Calculated properties

[MACE-MPA-0 (machine-learned potential)] monoclinic B2 Fe1 Ni3 (No. 5): arithmetic mean of the Voigt and Reuss shear moduli = 107.1 GPa, Hill-averaged Young's modulus = 279.1 GPa, Poisson's ratio (Hill) = 0.304
[r²SCAN] Cs2Hg3Sn2S8 (P-1): arithmetic mean of the Voigt and Reuss shear moduli = 7.15 GPa, Hill-averaged Young's modulus = 18.61 GPa, Poisson's ratio (Hill) = 0.302, vL (polycrystal) = 2.258 km/s, transverse sound velocity vt of the polycrystalline aggregate = 1.203 km/s, elastic-constant Debye temperature TD = 128.1 K